Computed values

ordered Cs0.5Na2.5P (space group #156) / r²SCAN / E_f: -0.41 eV per atom
Ba2As (space group I4/mmm) / r2SCAN+rVV10 / E_f: -1.08 eV per atom
Fe2NaF6 (space group #1) / r2SCAN+U / E_f: -2.65 eV per atom
CoMnS2 (space group Pna21) / r2SCAN+rVV10 / E_f: -0.78 eV per atom
IrTeBr (space group #216) / r2SCAN+D4 / E_f: -0.30 eV per atom
SrBeC2N4 (space group #122) / r²SCAN / E_f: -0.79 eV per atom
InLi4SbO6 (space group #5) / r²SCAN / E_f: -2.00 eV per atom
MnPb2I6 (space group #166) / r2SCAN+rVV10 / E_f: -0.73 eV per atom
NiNa2IO6 (space group #5) / r2SCAN+U / E_f: -1.09 eV per atom
CdRbAs (space group #129) / GGA-PBE / E_f: -0.41 eV per atom
NbCsTe3 (space group #194) / r2SCAN+rVV10 / E_f: -0.77 eV per atom
FeCaO2Br (space group #63) / r2SCAN+rVV10 / E_f: -2.21 eV per atom